DFT results

| crystal | theory | remark | electron barrier [eV] | hole barrier [eV] |
|---|---|---|---|---|
| interface between Ti3SiC2 and Si(100) | r2SCAN with HSE06 band edges | this method failed a lab check: a barrier's change between two nitrides or other such compounds on Si or Ge | 0.458 | 0.661 |
| film of cubic Ag(110) on orthorhombic SrCaSi(001) | r2SCAN+rVV10 with HSE06 band edges | this method failed a lab check: a barrier's change between two metals on one substrate | 0.570 | 0.272 |